Computed values

* AgCo2Sn in P4/mmm: PBEsol+DMFT largest long-lived d-shell local moment in the paramagnetic state 0.614 Bohr magnetons, largest unscreened (instantaneous) d-shell local moment 1.478 Bohr magnetons, quasiparticle mass enhancement 2.145